Calculated properties

Task: estimate the r²SCAN+SOC result for VTa<sub>2</sub>Si<sub>2</sub> in P4/mbm.
Answer: enthalpy of formation -0.59 eV/atom

Task: estimate the rSCAN result for Ga<sub>5</sub>P<sub>3</sub>Se<sub>3</sub> in Pmm2.
Answer: enthalpy of formation -0.60 eV/atom

Task: estimate the rMS-RPBEl result for hexagonal hafnium diboride.
Answer: enthalpy of formation -1.04 eV/atom
Experiment gives it a formation enthalpy of -80 kcal/mol, or -1.16 eV/atom (298 K).

Q: What does HSE06 give for CdMgSeS in P1?
A: The enthalpy of formation is -1.08 eV/atom.